Simulation summary

[r2SCAN meta-GGA] MgP2 (P43212): largest shear thickness coupling k2 = 0.0 %, largest clamped film e31f = 0.01 C/m², largest harvesting figure = 0 GPa
[r2SCAN meta-GGA] KMgBO3 (P213): largest shear thickness coupling k2 = 0.5 %, largest clamped film e31f = 0.10 C/m², largest harvesting figure = 0.18 GPa
[r²SCAN+rVV10 and r²SCAN] In2TeS2 (I41md): largest shear thickness coupling k2 = 2.9 %, largest clamped film e31f = 0.21 C/m², largest harvesting figure = 0.7 GPa
[r2SCAN meta-GGA] FeGe4P4 (P1): largest shear thickness coupling k2 = 0.2 %, largest clamped film e31f = 0.24 C/m², largest harvesting figure = 0.31 GPa
[r²SCAN+rVV10 and r²SCAN] BeCdTe2 (I-42d): largest shear thickness coupling k2 = 0.1 %, largest clamped film e31f = 0.05 C/m², largest harvesting figure = 0 GPa
[r2SCAN meta-GGA] K3B6O10Br (R3m): largest shear thickness coupling k2 = 2.8 %, largest clamped film e31f = 0.27 C/m², largest harvesting figure = 1.6 GPa
[r2SCAN meta-GGA] BeSnAsP (I212121): largest shear thickness coupling k2 = 0.1 %, largest clamped film e31f = 0.07 C/m², largest harvesting figure = 0 GPa
[r2SCAN meta-GGA] AlCd2AgS4 (I-42m): largest shear thickness coupling k2 = 6.1 %, largest clamped film e31f = 0.39 C/m², largest harvesting figure = 2.0 GPa
[r²SCAN+rVV10 and r²SCAN] SnBaS2 (Pm): largest shear thickness coupling k2 = 4.3 %, largest clamped film e31f = 0.48 C/m², largest harvesting figure = 1.8 GPa
[r2SCAN meta-GGA] LiNbO3-type magnesium titanium trioxide: largest shear thickness coupling k2 = 27.2 %, largest clamped film e31f = 2.28 C/m², largest harvesting figure = 22.0 GPa
[r²SCAN+rVV10 and r²SCAN] ordered Mg0.5Zn0.5Te (R3m): largest shear thickness coupling k2 = 0.2 %, largest clamped film e31f = 0.07 C/m², largest harvesting figure = 0.06 GPa
[r²SCAN and HSE06] Nb4Li3O12 (P1): largest shear thickness coupling k2 = 55.1 %, largest clamped film e31f = 5.28 C/m², largest harvesting figure = 43.7 GPa
[r²SCAN+rVV10 and r²SCAN] Ag3NbS4 (P-43m): largest shear thickness coupling k2 = 0.3 %, largest clamped film e31f = 0.05 C/m², largest harvesting figure = 0.06 GPa
[r2SCAN meta-GGA] TiGa2O5 (P21): largest shear thickness coupling k2 = 0.8 %, largest clamped film e31f = 0.72 C/m², largest harvesting figure = 2.6 GPa
[r2SCAN meta-GGA] strontium tetraborate (SrB4O7) (Pmn21): largest shear thickness coupling k2 = 1.0 %, largest clamped film e31f = 0.65 C/m², largest harvesting figure = 5.1 GPa
[r²SCAN and PBEsol+U] YZr4O9 (P1): largest shear thickness coupling k2 = 8.4 %, largest clamped film e31f = 1.91 C/m², largest harvesting figure = 17.8 GPa